Simulation summary

α-cristobalite SiO2(101) with 4.9 single silanols per nm², C atom (in C16H42N4Zr; bonded to 2 H, N and C; one of 8 alike) of reacted Zr(NEt2)4 (turned into C16H42N4Zr (with H2 from the slab, on O)), coverage 0.61 per nm²
functional: HSE06 ΔSCF on r²SCAN+rVV10 geometries
remark: not checked against measurements; other products may be lower
core-level C 1s binding-energy shift (relative to C bonded to 2 H, N and C in gaseous Zr(NEt2)4, a mean over 8 such atoms): 1.00 eV

amorphous Si3N4 with 4.3 NH2 and 4.3 NH per nm², Ru atom (in a molecule with no bond to the surface; bonded to 10 C) of intact adsorbed Ru(EtCp)2, coverage 0.86 per nm²
functional: r²SCAN ΔSCF on r²SCAN+rVV10 geometries
remark: not checked against measurements; one small patch, and a learned potential made the glass; the surface is metastable, as it has a lower form; less sure for a transition metal in a compound
core-level Ru 3d5/2 binding-energy shift (relative to Ru bonded to 10 C in gaseous Ru(EtCp)2): -0.87 eV
initial-state part of the Ru 3d5/2 shift (relative to Ru bonded to 10 C in gaseous Ru(EtCp)2): -0.07 eV
final-state (screening) part of the Ru 3d5/2 shift (relative to Ru bonded to 10 C in gaseous Ru(EtCp)2): -0.80 eV

the reaction POF3* → PF2O* + F* on Rh(100)
functional: rev-vdW-DF2
remark: this method missed its lab check
activation barrier from the adsorbed reactant: 0.20 eV
energy of the transition state relative to the gas-phase reactant: -0.62 eV

oxygen-vacancy–nitrogen complex near the interface of an amorphous HfO2 film on amorphous SiO2, 2.0 Å into the a-HfO2 from interface 1
functional: HSE06 hybrid DFT
remark: one site in one model
net spin moment (charge state +3): 0.00 μB
length of the N atom's shortest bond, to O (charge state +3): 1.403 Å
intrinsic atomic orbital (IAO) charge of the N atom (charge state +3): -0.18 e

cleavage of Si3H8* into SiH3SiHSiH3* and H* on the (111) face of Ni/Si-terminated NiSi predosed with 1.3 iPr-amd per square nanometre, 1.54 nm² cell, iPr-amd: N,N'-diisopropylacetamidinate
functional: RPBE//rev-vdW-DF2
remark: an adsorbed state may be short-lived; a lower path, on which other bonds change too, may exist
reverse activation barrier from the separately adsorbed products: 1.26 eV

freestanding GaS monolayer with one S atom replaced by CH
functional: r²SCAN+rVV10 with spin–orbit coupling
remark: such values missed their lab check
transition level above valence band (+1/0): 0.13 eV
transition level below conduction band (+1/0): 2.67 eV
transition level relative to the vacuum level (+1/0): -6.36 eV
transition level above valence band (0/-1): 0.68 eV
transition level below conduction band (0/-1): 2.12 eV
transition level relative to the vacuum level (0/-1): -5.81 eV

amorphous oxide of Ga and Zn in the atomic ratio 5:1, O atom (bonded to 2 Ga and 1 Zn at 1.83 to 2.01 Å), quenched structure 7, no defects
functional: LAK on r²SCAN geometries
remark: such values missed their lab check; a learned potential made the glass
quadrupole coupling C_Q of ¹⁷O: 6.04 MHz

gaseous SiH3(hfac), name: (hexafluoroacetylacetonato)silane
functional: binary-encounter-Bethe (BEB) theory on Hartree-Fock orbitals with an ωB97M-V threshold
remark: this method missed its lab check
peak total electron-impact ionization cross section: 18.2 Å²

aminated (001) surface of monoclinic HfO2 with 3.8 bridging NH2 and 3.8 bridging OH groups per nm², N atom (in C8H25HfN4; bonded to H, 2 C and Hf; donating an H bond to O) of reacted Hf(NMe2)4 (turned into C8H25HfN4 (with H from the slab, on N and O)), θ = 0.95 nm⁻²
functional: HSE06 ΔSCF on r²SCAN+rVV10 geometries
remark: not checked against measurements; the surface is metastable, as it has a lower form; other products may be lower
core-level N 1s binding-energy shift (relative to N bonded to 2 C and Hf in gaseous Hf(NMe2)4): 1.02 eV

Si0.5Ge0.5(100)-(2×1), with one Cl on each dimer atom, C atom (in C2H4; bonded to 2 H and C, and to Ge of the surface) of reacted C2H4 (inserted into a surface Ge-Si bond), coverage 0.82 per nm²
functional: HSE06 ΔSCF on r²SCAN+rVV10 geometries
remark: not checked against measurements; one random arrangement of the alloy; other products may be lower
core-level C 1s binding-energy shift (relative to C bonded to 2 H and C in gaseous C2H4): -1.07 eV

the gas-phase reaction Co(CO)3(NO) → Co(CO)3 + NO
functional: CCSD(T)//PBE0-D3(BJ)
remark: not checked against measurements; a large T1 diagnostic; the program warned about an electronic state
bond dissociation enthalpy at 298 K: 246.4 kJ/mol

aqueous conversion of [Cd(C2H3O2)2(H2O)3] (distorted octahedral, singlet, ligand bound by 3 carboxyl O) to [Cd(C2H3O2)2(H2O)2] (octahedral, singlet, ligand bound by 4 carboxyl O), balanced by liquid water; ligand, in any protonation state: acetate
functional: r²SCAN-D4/SMD//B3LYP-D4 with no outer waters
remark: not checked against measurements
standard Gibbs energy change at 25 °C: -0.6 kJ/mol